Computed values

crystal & space group & theory & remark & result \\
\hline
C49 HfSi2 & Cmcm & SG4 & without LO-TO splitting & highest zone-center phonon frequency 449 cm-1 \\
MgPb₂HgTe₄ & Pm, #6 & PET-OMat-S (machine-learned potential) & - & volume 37 Å³/atom \\